Simulation summary

| Crystal | System | Method | Remark | Lattice constant along the armchair axis [Å] | Lattice constant along the zigzag axis [Å] | Thickness between its outer atomic planes [Å] | Polar displacement of the metals along the armchair axis [Å] | In-plane 2D polarization [pC/m] | Effective charge of a metal atom over its polar displacement [e] |
|---|---|---|---|---|---|---|---|---|---|
| single layer of SnS-type SnS | at +2% strain along the zigzag axis with the other axis held, relaxed from a polar start | DFT (r2SCAN) | not checked against measurements | 4.485 | 4.025 | 2.91 | 0.525 | 375 | 4.0 |
| an SnS-type monolayer of GeS | relaxed from a polar start | DFT-PBEsol | not checked against measurements | 4.031 | 3.736 | 2.42 | 0.348 | 366 | 4.9 |
| single-layer SnSe with the SnS-type structure | at -4% biaxial strain, relaxed from a polar start | r2SCAN+rVV10 | not checked against measurements | 4.302 | 4.009 | 3.20 | 0.253 | 247 | 5.3 |